[ωB97M-V//ωB97X-D3(BJ)] gas-phase dissociation SiI(NMe2)3⁺ → Si(NMe2)3 + I⁺ (remark: not checked against measurements): dissociation energy at 0 K = 6.26 eV
[r²SCAN] amorphous Ga-Zn oxide (Ga:Zn = 1:5), Zn atom (bonded to 4 O; 3.84 Å from the defect) at interstitial H (charge -1; as H on metal; nearest metals Zn at 1.6 Å, Zn at 1.7 Å, Zn at 2.2 Å, Zn at 2.8 Å and Zn at 3.2 Å) (remark: such values missed their lab check; a learned potential made the glass; usually not the lowest form at this charge; includes a lasting rearrangement of the glass): quadrupole coupling C_Q of ⁶⁷Zn = 30.1 MHz, field-gradient asymmetry η = 0.60
[r²SCAN] Cl at the coincidence interface of Ir(111) with Ti-terminated TiN(111), one solute atom per 1.02 nm², matched at 16:13 surface cells, rotated by 13.9°, TiN strained by 0.8% and 0.8% (remark: not checked against measurements; an idealized interface, with no sites tried inside the TiN; the conductor would break within itself first): free-surface segregation energy from a substitutional site in bulk Ir (negative if bound) (solute on the TiN fracture surface) = -8.39 eV
[B2GP-PLYP-D3(BJ)//ωB97X-D3(BJ)] gas-phase dissociative ionization e⁻ + CoCl2(py) → CoCl2 + pyridine⁺ + 2 e⁻, py: pyridine (remark: not checked against measurements): thermochemical threshold energy at 0 K = 10.51 eV
[ωB97X-D3(BJ)] gaseous CCl2I, name: dichloroiodomethyl radical: zero-point energy = 0.178 eV
[HSE] monoclinic HfO2 (P21/c), La on Hf's site next to interstitial H, charge +1, spin 1/2, about C1 symmetry, nucleus: Hf with 7 O at 2.02 to 2.28 Å, 3.91 Å from the atom with the most spin (remark: the isotropic part lacks core polarization): isotropic ¹⁷⁷Hf hyperfine coupling a = 4.54 MHz, axial ¹⁷⁷Hf hyperfine coupling b (A∥ = a + 2b) = 3.30 MHz
[transition-state theory on optB88-vdW//r²SCAN+rVV10] methylated amorphous SiO2 (a model of SiOCH), with 2.8 Si-CH3 and 1.4 OH per nm², reaction O-H* + Ru(EtCp)2 → O-Ru(EtCp)* + EtCpH (Ru(EtCp)2 = bis(ethylcyclopentadienyl)ruthenium) at a full inhibitor layer of (dimethylamino)trimethylsilane (bound by SiMe3(NMe2) + H* → SiC3H9* + C2H7N; 0.7 per nm²), 1.45 nm² cell, gas at 10 Pa (remark: not checked against measurements; one patch of a glass that a learned potential made; the slab may have a lower form; with estimated vibrations): Arrhenius activation energy of the reaction from the adsorbed state (250 °C) = 2.22 eV, log10 of the rate constant of the reaction from the adsorbed state in s⁻¹ (250 °C) = -8.2, log10 of the reverse rate constant in s⁻¹ (250 °C) = 7.6, Arrhenius activation energy of desorption of the gaseous product (250 °C) = 1.38 eV, log10 of the rate constant of desorption of the gaseous product in s⁻¹ (250 °C) = 5.9, log10 of the reaction probability per collision (250 °C) = -19.7
[LAK on r²SCAN geometries] amorphous In-Ga-Zn oxide (In:Ga:Zn = 1:3:2), Ga atom (bonded to 5 O; 3.39 Å from the defect) (the lower in coupling of 2 such) at interstitial H (charge +1; as a hydroxyl; nearest metals Ga at 2.5 Å, Zn at 2.7 Å, In at 2.8 Å, Ga at 3.4 Å and Ga at 3.4 Å) (remark: such values missed their lab check; a learned potential made the glass): quadrupole coupling C_Q of ⁷¹Ga = -18.7 MHz
[BEEF-vdW on rescaled rev-vdW-DF2 geometries] single O dopant replacing a host atom 2.2 Å under the W(110) surface, O displaced from the lattice site after relaxation (remark: the same calculation in rev-vdW-DF2 missed its lab check on pure metals): substitution energy (O taken from gaseous H2O minus H2, W returned to solid W) = 3.38 eV, segregation energy (from the like site 4.4 Å deep, negative if this site is favored) = -0.10 eV
[ωB97X-D3(BJ)] gaseous InH2(AsH3)⁺, singlet, cation of: (arsine)dihydridoindium: Hirshfeld charge on the In atom = 0.69 e, Hirshfeld charge on each lone H on the central In = -0.07 e, Hirshfeld charge on the arsine ligand = 0.44 e
[GGA-PBEsol] GdScO3 crystallized in a perovskite lattice, Pnma (No. 62), unstressed, pseudo-cubic axes ordered a ≤ b ≤ c (remark: the same calculation in PBEsol on the r2SCAN+rVV10 structure missed its lab check): optical permittivity along a = 4.93, optical permittivity along b = 4.93, optical permittivity along c = 4.66
[LAK on r²SCAN geometries] a-InGaZnO4, O atom (bonded to 2 Ga and 1 Zn at 1.87 to 1.96 Å), undefected host, quenched structure no. 8 (remark: such values missed their lab check; a learned potential made the glass): quadrupole coupling C_Q of ¹⁷O = 4.60 MHz
[HSE] bixbyite indium(III) oxide (No. 206), Ni_In center, charge 0, spin 1/2, on the In site with 6 O at a mean 2.18 Å, about Ci symmetry, nucleus: In with 6 O at 2.14 to 2.27 Å, 3.3 Å from the atom with the most spin, mean of 2 alike (remark: the isotropic part lacks core polarization): principal ¹¹⁵In hyperfine value (smallest in size) = -12.7 MHz, principal ¹¹⁵In hyperfine value (middle in size) = -14.3 MHz, principal ¹¹⁵In hyperfine value (largest in size) = -14.6 MHz
[r²SCAN ΔSCF] In-Ga-Zn oxide (amorphous, 1:2:1 metal atomic ratio), O atom (neighbours Ga at 1.80 Å (which has 4 O), In at 2.14 Å (6 O), In at 2.15 Å (5 O)), undefected host, quenched structure no. 1 (remark: not checked against measurements; a learned potential made the glass): core-level O 1s binding-energy shift (relative to its element's mean in the defect-free film) = -0.38 eV
[transition-state theory on rev-vdW-DF2//r²SCAN+rVV10] bare Ru(0001), reaction EtSH → SEt* + H* (by S-H scission; EtSH = ethanethiol), 1.01 nm² cell, gas at 10 Pa (remark: this method missed its lab check on sticking probabilities; with estimated vibrations): Arrhenius activation energy of the reaction from the adsorbed state (250 °C) = 0.16 eV, log10 of the rate constant of the reaction from the adsorbed state in s⁻¹ (250 °C) = 11.0, log10 of the reverse rate constant in s⁻¹ (250 °C) = -2.1, log10 of the reaction probability per collision (250 °C) = 0.0
[r²SCAN+rVV10] a 3-atom Cu cluster on Si(110), with one H on each top Si atom (remark: this method missed its lab check; reactions weren't searched for, so a lower one may exist): energy of a form that breaks surface bonds, relative to the lowest intact form = -2.10 eV